- Rb₃KZn₂Sn₂ (#6): PBEsol conduction-band effective mass 0.53 mₑ
- NaAg2SbBr6 (R3), neutral Cu interstitial, 30-atom cell: PBEsol+D3(BJ) calculated HOMO-LUMO gap 0.567 eV
- MgCd₄Se₂Te₃ (#8): MACE-MPA-0+D3(BJ) (machine-learned potential) bulk modulus 42 GPa
- ZrTi₂Ni₉ (#12): r2SCAN a-axis length 8.874 Å, unit-cell edge length b 5.125 Å, unit-cell edge length c 6.930 Å
- ordered inverse spinel Zn₂TiO₄, oxygen-site selenium (Se_O) (next to 1 Ti and 3 Zn), 1/16 substitution: BEEF-vdW (remark: doubtful: it includes the strain energy of another functional's geometry) ΔE_sub 3.56 eV
- K₂NaSbCl₆ (#146), neutral native chlorine interstitial (Clᵢ), 30-atom supercell: r2SCAN net spin magnetization integrated over the cell 1 μ_B, max. atomic spin moment ms 0.209 μ_B
- BaPdO3 (P63mc), (10-10) surface, 19.6 Å film: HISS (remark: doubtful: it includes the strain energy of another functional's geometry) surface energy per unit area 0.52 J/m^2
- A15 Mo3Ge (Pm-3n): r2SCAN average DOS within approximately ±0.4 eV of the Fermi level 0.473 states/eV per atom
- Ca₄BiTe₂I (#139), bismuth-site tin (Sn_Bi), 1/4 substitution: LDA (remark: doubtful: it includes the strain energy of another functional's geometry) ΔE_sub 1.73 eV
- CaNiSi₂ (#194), (11-20) surface, 9.6 Å thin film: LDA WF 4.16 eV
- SrMgInAl₂ (#44), strontium-site barium (Ba_Sr), 1/9 substitution: PBEsol ΔE_sub -0.08 eV
- TaNiGa (F-43m), neutral Ta-on-Ga antisite, 24-atom cell, from the pure elements: BEEF-vdW (remark: doubtful: it includes the strain energy of another functional's geometry) energy of formation 3.84 eV
- K₂PbCr₂O₈ (#166), neutral oxygen-site vacancy (V_O) (site 1 of 2), 26-atom supercell: r2SCAN mean outward NN displacement Δr around the defect 0.425 Å, largest displacement of a host atom 0.425 Å
- Sc₅Pt₄Zn (#123), (110) surface, 9.4 Å thin film: PBEsol surface energy per unit area 1.38 J/m^2
- Ca₂AuO₂Br (#166), neutral gold-site vacancy (V_Au), 24-atom supercell: r2SCAN calculated widest gap in the density of states around EF 3.134 eV, calculated HOMO-LUMO gap 0.000 eV
- Co4Pt3Ni (Immm), (010) surface, 5.6 Å film: HSE06 (remark: doubtful: the cells may be in different spin or electronic states, so their differences needn't come from the stated change) WF 4.60 eV